DFT results

DFT (r2SCAN) run on Zr2Ti (space group Pnma) finished: ρ × λ (worst axis) = 26.8 ×10⁻¹⁶ Ω m²
DFT (r2SCAN) run on Er2Co2Al (space group Immm) finished: electric field gradient (EFG) Vzz at cobalt nuclei = 1.52 ×10²¹ V/m², EFG asymmetry parameter η at the Co site = 0.24, magnitude of the Co quadrupole coupling constant = 15.5 MHz, highest Co NQR frequency = 3.29 MHz, electric field gradient (EFG) Vzz at aluminum nuclei = 2.76 ×10²¹ V/m², EFG asymmetry parameter η at the Al site = 0.78
r2SCAN+rVV10 run on NaCrP2Se6 (space group C2) finished: magnitude of the Cr quadrupole coupling constant = 1.11 MHz, highest Cr NQR frequency = 0.580 MHz, electric field gradient (EFG) Vzz at phosphorus nuclei = 0.168 ×10²¹ V/m², EFG asymmetry parameter η at the P site = 0.65
r2SCAN+U run on KNiGa2(PO4)3·2H2O (space group C2/c) finished: 2p orbital population per O atom (occupied states) = 5.0, O 2p-band center vs. VBM (occupied states) = -3.16 eV
DFT (r2SCAN) run on Ca2AuGa3Al4 (space group P-4m2) finished: mean interband ε″ (800–2500 nm) = 24
r2SCAN+U run on CoSnO3 (space group R3c) finished: ab-plane effective electron mass = 0.29 m₀, electron effective mass along c = 0.30 m₀
DFT (r2SCAN) run on NaTa(BO3)2 (space group R-3) finished: E_form = -2.7 eV atom⁻¹
r2SCAN+rVV10 run on TlAgThCl6 (space group P-31c) finished: average Bader volume per Tl atom = 32.5 Å^3, average Bader volume per Ag atom = 19.4 Å^3, average Bader volume per Th atom = 20.2 Å^3, average Bader volume per Cl atom = 34.2 Å^3
DFT (r2SCAN) run on Ti6CN5 (space group C2/m) finished: electric field gradient (EFG) Vzz at carbon nuclei = -0.18 ×10²¹ V/m², EFG asymmetry parameter η at the C site = 0.23
DFT (r2SCAN) run on EuRh2GeSi (space group I4mm) finished: dNN(Rh–Si) = 2.37 Å, dNN(Rh–Ge) = 2.47 Å, dNN(Eu–Ge) = 3.19 Å
r2SCAN+rVV10 run on Ba2CdUS5 (space group Cmc21) finished: me* (DOS) = 5.9 m₀, effective density of states for electrons at T = 300 K = 3.6e+20 cm⁻³, splitting between the lowest CB and the next like-spin CB = 0.00 eV, separation between Ec↑ and Ec↓ = 0.49 eV, hole effective mass mh* = 2.0 m₀, hole DOS effective mass = 2.3 m₀
DFT (r2SCAN) run on BiIrO4 (space group P21/c) finished: electric field gradient (EFG) Vzz at bismuth nuclei = 16.2 ×10²¹ V/m², EFG asymmetry parameter η at the Bi site = 0.80, magnitude of the Bi quadrupole coupling constant = 165 MHz, highest Bi NQR frequency = 26.1 MHz
r2SCAN+U run on BiCo3O8 (space group P21) finished: electron mass in a direction 14° away from the perpendicular to the b–c plane = 13 m₀, me* along b = 13 m₀, me* (14° from [001]) = 29 m₀
DFT (r2SCAN) run on TaNbIrPt (space group Pmmm) finished: average Bader volume per Ta atom = 13.2 Å^3, average Bader volume per Nb atom = 12.8 Å^3, average Bader volume per Ir atom = 18.9 Å^3, average Bader volume per Pt atom = 18.9 Å^3
DFT (r2SCAN) run on Ni3RhSe6 (space group R3) finished: ρ × λ (worst axis) = 78.1 ×10⁻¹⁶ Ω m²
r2SCAN+rVV10 shifted to the HSE06 gap run on C14H8F6N2 (space group P21/c) finished: direct-transition absorption onset at α = 1 × 10⁴ cm⁻¹ = 3.11 eV, calculated absorption threshold measured from the band-gap energy = 0.04 eV, direct-transition absorption onset at α = 10 × 10⁴ cm⁻¹ = 3.42 eV, α at 589 nm (direct transitions only) = 0.00 per μm, theoretical maximum power conversion efficiency of a 0.5 μm thick solar cell from direct absorption = 2.5 %